Calculated properties

[DFT-HSE06] cubic RuYRbH6 [F-43m], on the lattice of KYRuH6: calculated lowest direct bandgap = 3.635 eV
[r2SCAN+D3(BJ)+SOC] rhombohedral ordered In0.5Ga0.5S0.75Se0.25 [R3m], -1% biaxial strain in the (0001) plane: calculated lowest direct bandgap = 1.445 eV
[PBE0-1/3] orthorhombic Be4MgS2Se3 [Imm2], on the lattice of CdBe4S2Se3: calculated lowest direct bandgap = 4.848 eV
[M06-SX] InAlCl6 [C2]: calculated lowest direct bandgap = 5.820 eV
[SCAN] rhombohedral MgSe2 [R-3m], +3.6% biaxial strain in the (0001) plane: calculated lowest direct bandgap = 0.704 eV
[DFT (LDA)] α-SnS, +2.4% biaxial strain in the (010) plane, other dimensions held: calculated lowest direct bandgap = 1.339 eV [experiment: unstrained SnS (orthorhombic, Pnma): smallest direct gap = 1.3 eV (bulk)]
[DD-RSH-CAM] monoclinic ScYSrTe4 [P2/m], +0.8% biaxial strain in the (001) plane: calculated lowest direct bandgap = 1.563 eV
[revM11] CSi5 [P2/m] (remark: doubtful): calculated lowest direct bandgap = 1.083 eV
[LC-ωPBE] monoclinic PbNa2GeSe4 [Cm], +2.25% biaxial strain in the (010) plane: calculated lowest direct bandgap = 6.791 eV
[DFT-HSE06] rutile PbO2, +2.4% biaxial strain in the (100) plane (remark: doubtful: the gap is so narrow that the bands may be crossed or inverted): calculated lowest direct bandgap = 0.450 eV
[HSE06+D3(BJ)] Sn3GeS2Se6 [P3m1], +2.4% uniaxial strain along [1-100]: calculated lowest direct bandgap = 1.097 eV
[DFT-r2SCAN] tetragonal CsRbS [P4/nmm]: calculated lowest direct bandgap = 2.459 eV